First-principles data

Formula, Space group, Functional, Remark, Heat of formation [eV/atom], measured
Nb2TiMoC4, I-4m2, SOGGA, doubtful: it includes the strain energy of another functional's geometry, -0.6, -
rhombohedral TaZr₂Se₆, R-3, rVV10, -, -1.1, -
orthorhombic GaRu₂V₂, Cmcm, r²SCAN+SOC, -, -0.4, -
Ho2O3, P-3m1, MACE-MPA-0 (machine-learned potential), not the ground state, -3.7, "Ho2O3 (C-type, Ia-3): formation enthalpy = -1880.7 kJ/mol (298 K)"